Computed values

peroxide-type STH defect (q = +2) in a-InGaZnO4 (low density, 5.24 g cm⁻³), on atoms within a few Å of an O site at the top of the valence band, originally bonded to Ga at 1.88 Å, Zn at 1.90 Å, In at 2.06 Å, Fermi level at the conduction band minimum, against the perfect film; DFT-HSE06 (remark: a learned potential made the glass; not checked against measurements, and a related check on crystals missed; one site in one model); formation energy of the defect in the +2 charge state: 3.16 eV
HCOO* on Cl-precovered Mo(110), 8.9 Cl nm⁻², 1.12 nm² cell; optB88-vdW//rev-vdW-DF2 (remark: the same calculation in rev-vdW-DF2 missed its lab check on clean surfaces; the layer rearranges into a higher form than its reference, and a lower one may exist); E_f [H2O(g)/CH4(g)/H2(g) reference]: 1.56 eV; adsorption energy relative to that on the clean surface (positive = destabilized): 1.81 eV
CH3CH2C(O)CHCHCHCH on the (0001) surface of cobalt; RPBE//rev-vdW-DF2 (remark: the same calculation in rev-vdW-DF2 missed its lab check); E_f [CH4(g)/H2O(g)/H2(g) reference]: 9.03 eV
PCH3 on the (111) surface of copper; RPBE//rev-vdW-DF2 (remark: the same calculation in rev-vdW-DF2 missed its lab check); E_f [CH4(g)/PH3(g)/H2(g) reference]: 0.36 eV